crystal, space group, system, theory, remark, surface energy [J/m²]
BAlAsSb, R3m, "(11-20) surface, 3.8 Å film", RPBE, doubtful: it includes the strain energy of another functional's geometry, 0.5